crystal, system, method, remark, length of the new Co-O bond in the product [Å]
OH-terminated amorphous Al2O3 (7.2 OH nm⁻²), "reaction O-H* + CoCp2 → O-Co(C5H5)* + CpH (CoCp2 = bis(cyclopentadienyl)cobalt), 1.11 nm² surface unit cell", r2SCAN+rVV10, its electronic state is in doubt; one patch of a glass that a learned potential made; the slab has a lower form, 2.01